First-principles data

HSE predicts that Sn on Hf's site in monoclinic HfO2 in P21/c (charge +1, spin 1/2, about C1 symmetry, nucleus: O with 3 Hf at 2.04 to 2.20 Å, 2.65 Å from the atom with the most spin) has a smallest-magnitude principal value of the ¹⁷O hyperfine tensor of -0.11 MHz, an oxygen-17 hyperfine interaction tensor eigenvalue with the middle absolute value of 0.43 MHz, a largest-magnitude principal value of the ¹⁷O hyperfine tensor of -43.4 MHz and a core-polarisation term of the isotropic ¹⁷O HFCC of 12.3 MHz.
HSE gives Mg on Si's site next to N on O's site in α-quartz SiO2 in P3221 (charge +1, spin 1, about C1 symmetry, nucleus: O with 1 Si at 1.57 Å and 1 Mg at 1.84 Å, 2.86 Å from the atom with the most spin) a smallest-magnitude principal value of the ¹⁷O hyperfine tensor of 0.32 MHz, an oxygen-17 hyperfine interaction tensor eigenvalue with the middle absolute value of 0.60 MHz, a largest-magnitude principal value of the ¹⁷O hyperfine tensor of -4.12 MHz and a core-polarisation term of the isotropic ¹⁷O HFCC of 1.07 MHz.
HSE gives a Cu substitutional on Al (Cu_Al) in sapphire (Al2O3) (charge 0, spin 1, about C3 symmetry, nucleus: O with 4 Al at 1.85 to 1.98 Å, 4.18 Å from the atom with the most spin, mean of 3 alike) a smallest-magnitude principal value of the ¹⁷O hyperfine tensor of -0.77 MHz, an oxygen-17 hyperfine interaction tensor eigenvalue with the middle absolute value of -0.86 MHz, a largest-magnitude principal value of the ¹⁷O hyperfine tensor of -3.24 MHz and a core-polarisation term of the isotropic ¹⁷O HFCC of 0.57 MHz.
HSE gives an Au substitutional on Zn (Au_Zn) in wurtzite ZnO in P63mc (charge 0, spin 1/2, about Cs symmetry, nucleus: O with 3 Zn at 1.97 to 1.98 Å and 1 Au at 2.25 Å, 2.25 Å from the atom with the most spin) a smallest-magnitude principal value of the ¹⁷O hyperfine tensor of -37.7 MHz, an oxygen-17 hyperfine interaction tensor eigenvalue with the middle absolute value of -37.9 MHz, a largest-magnitude principal value of the ¹⁷O hyperfine tensor of -149 MHz and a core-polarisation term of the isotropic ¹⁷O HFCC of 31.5 MHz.
HSE gives Li on Zn's site next to N on O's site in InGaZnO4 in P2/m (Ga and Zn ordered in rows, charge +1, spin 1/2, on the O site with 2 Ga and 2 Zn at a mean 2.03 Å, about C1 symmetry, nucleus: O with 2 Ga at 1.89 to 1.90 Å, 1 Li at 2.00 Å and 1 Zn at 2.21 Å, 3.35 Å from the atom with the most spin) (remark: this charge is never the stable one) a smallest-magnitude principal value of the ¹⁷O hyperfine tensor of -3.68 MHz, an oxygen-17 hyperfine interaction tensor eigenvalue with the middle absolute value of -3.71 MHz, a largest-magnitude principal value of the ¹⁷O hyperfine tensor of -11.4 MHz and a core-polarisation term of the isotropic ¹⁷O HFCC of 2.03 MHz.
HSE gives a Fe substitutional on Zr (Fe_Zr) in baddeleyite (ZrO2) (charge +2, spin 3, about C1 symmetry, nucleus: O with 3 Zr at 2.15 to 2.24 Å, 2.94 Å from the atom with the most spin) a smallest-magnitude principal value of the ¹⁷O hyperfine tensor of 11.9 MHz, an oxygen-17 hyperfine interaction tensor eigenvalue with the middle absolute value of 12.2 MHz, a largest-magnitude principal value of the ¹⁷O hyperfine tensor of -48.9 MHz and a core-polarisation term of the isotropic ¹⁷O HFCC of 17.2 MHz.
HSE predicts that an Al substitutional on Zr (Al_Zr) in monoclinic ZrHfO4 in Pc (polar orthorhombic phase, Hf and Zr in alternate (001) planes, charge 0, spin 1/2, about C1 symmetry, nucleus: O with 1 Al at 1.97 Å, 1 Hf at 2.35 Å and 1 Zr at 2.47 Å, with the most spin) (remark: a lower, rearranged state exists) has a smallest-magnitude principal value of the ¹⁷O hyperfine tensor of 73.0 MHz, an oxygen-17 hyperfine interaction tensor eigenvalue with the middle absolute value of 73.3 MHz, a largest-magnitude principal value of the ¹⁷O hyperfine tensor of -299 MHz and a core-polarisation term of the isotropic ¹⁷O HFCC of 106 MHz.